DFT results

MgCd2Te2Se in P1 by vdW-DF-C09 (remark: doubtful: it includes the strain energy of another functional's geometry) -> excess enthalpy over a mechanical mixture of Cc MgCd2Te3 and Cc MgCd2Se3 11.1 meV atom⁻¹